Calculated properties

WC [P-6m2], WC-type, (11-22)[-1-123] shear, other stress components relaxed by r²SCAN -> distance between the W-C neighbours that the load stretches most (at 17.5% shear strain) 2.244 Å, distance between the W-C neighbours that the load stretches most (at 21% shear strain) 2.272 Å, distance between the W-C neighbours that the load stretches most (at 24.5% shear strain) 2.308 Å, distance between the W-C neighbours that the load stretches most (at 28% shear strain) 2.359 Å, distance between the W-C neighbours that the load stretches most (at 31.5% shear strain) 2.414 Å